Calculated properties

formula & case & method & remark & result \\
\hline
a free-standing (100) film of 5 cation layers cut from polar orthorhombic (Pmn21) HfO2 & indexed on a 3.4 × 5.1 × 3.8 Å cell, bare & r²SCAN+rVV10 & not checked against measurements & mean interplanar spacing of cation planes 1 and 2 over both film surfaces, indexed from each surface inwards 1.420 angstrom; mean interplanar spacing of cation planes 2 and 3 over both film surfaces, indexed from each surface inwards 1.805 angstrom \\
atomic F adsorbed on hydroxylated monoclinic ZrO2(001), with 7.5 bridging OH per nm² & surface concentration 0.93E14 cm-2 & r²SCAN+rVV10 & a bond of the surface opens & distortion energy of the surface on adsorption 3.17 eV; interaction energy between the deformed adsorbate and the deformed surface -5.85 eV; adsorption energy contribution from nonlocal vdW correlation -0.09 eV; change in zero-point energy upon adsorption 0.06 eV; highest harmonic wavenumber of the adsorbate 404 cm^-1 \\
gas-phase reaction HfCl4 + Si(OCH3)(OSiH3)3 → Hf(CH3O)Cl3 + SiCl(OSiH3)3 & second reactant: a molecular model of a methoxy group; surface modeled: silica & ωB97X-D3(BJ) & - & length of the reacting Hf–Cl bond in the first reactant 2.31 angstrom; Hf-Cl Mayer BO (reacting bond, reactant 1) 1.17; Hirshfeld partial charge on the Hf atom of the first reactant 0.66 e; reacting Si-O bond distance in reactant 2 1.62 angstrom; Si–O Mayer bond order in the second reactant (reacting bond) 1.24; Hirshfeld atomic charge of Si at the reaction center in reactant 2 0.6 e \\
gas-phase reaction NbF4Cl → NbF4 + Cl & - & CCSD(T)//PBE0-D3(BJ) & not checked against measurements & bond dissociation enthalpy, ΔH_298 346.3 kJ mol⁻¹ \\
amorphous oxide of In and Zn in the atomic ratio 1:1 & O atom (bonded to 4 Zn; 3.24 Å from the defect) at interstitial H (charge +1; as a hydroxyl; nearest metals Zn at 2.3 Å, Zn at 2.5 Å, In at 2.6 Å, Zn at 2.9 Å and In at 2.9 Å) & LAK on r²SCAN geometries & such values missed their lab check; a learned potential made the glass; the sign means little, as η is near 1 & ¹⁷O quadrupolar coupling constant C_Q 1.88 MHz \\
HF-mediated hydrolytic cleavage of the Si–Br bond of SiH3-Br in water & 3 additional explicit water molecules, 1 M etchant, associative pathway, not the lowest path found & r²SCAN-D4/SMD//B3LYP-D4 & this method missed its lab check & ΔG‡ at 25 °C (maximum rise in G from the reactants or any prior minimum) 43.5 kJ mol⁻¹ \\
first intermediate in the aqueous cleavage of the Si-N bond of Si(NH2)3-NHSi(NH2)3 (a cluster model of silicon nitride) by acid hydrolysis with H3O⁺ & 3 further explicit waters, etchant at 1 mol/L, associative path; at this point: adduct & B3LYP-D4/C-PCM & - & d(Si–N) for the bond to the leaving group 1.746 angstrom; Si–O distance to the incoming group 1.890 angstrom; angle θ between the newly formed bond and the bond to the leaving group (LG) 93 degrees \\
clean Pt(111) & ordered monolayer of the thiol C12H10S (R-SH → RS* + ½ H2, R = biphenyl-4-yl), coverage 3.75 molecules nm⁻², 1 per surface cell & rev-vdW-DF2 & this kind of calculation missed its lab check & film thickness from the topmost atom of the uncoated substrate to the topmost atom of the monolayer, ignoring hydrogen 8.3 angstrom \\
one Pt atom on a free-standing 1H-WSe2 monolayer with an Se tetravacancy, two adjacent sites vacant in both the top and bottom faces & - & rev-vdW-DF2 on r²SCAN+rVV10 geometries & not checked against measurements; leaving the opening costs more & E_b for penetration through the sheet, from the landing site 0.81 eV \\
amorphous Ga2O3 & O atom (neighbours Ga at 1.78 Å (which has 4 O), Ga at 1.81 Å (4 O); 3.04 Å from the defect) at an O vacancy holding one H (charge -1; as H on metal; the missing O was bonded to 3 Ga; nearest metals Ga at 1.1 Å, Ga at 1.6 Å, Ga at 2.5 Å, Ga at 3.1 Å and Ga at 3.4 Å) & HSE06 ΔSCF on r²SCAN geometries & not checked against measurements; a learned potential made the glass; metals trap two of the electrons, and in HSE06 such forms are almost never as stable as charge +1; without the cell's charged background, about 0.2 eV higher per unit of positive charge & XPS chemical shift ΔE_b of the O 1s level relative to its mean in the defect-free film -0.91 eV \\
amorphous InGaZnO4 cooled from the melt at 3 K/ps & O atom (bonded to 3 In and 1 Zn at 2.03 to 2.31 Å), pristine structure from quench run 7 & LAK on r²SCAN geometries & such values missed their lab check; a learned potential made the glass & ¹⁷O quadrupolar coupling constant C_Q -2.62 MHz \\
amorphous MoO3 surface bearing 4.1 OH groups per square nanometer, a model of the native oxide on Mo metal & reaction O-H* + Hf(NMe2)4 → O-Hf(NMe2)3* + HNMe2 (Hf(NMe2)4 = tetrakis(dimethylamido)hafnium) at a full inhibitor layer of ethanol (bound by EtOH + OH* → C2H5O* + H2O; 3.4 per nm²), less one molecule per cell,, slab cell with a surface area of 1.46 nm² & r²SCAN+rVV10 & not checked against measurements; may be too low, as electrons probably enter the slab's coarsely sampled conduction band; one patch of a glass that a learned potential made & reaction energy with the products still adsorbed, referenced to the separated reactants -3.00 eV; energy of the separated products relative to the separated reactants -1.81 eV \\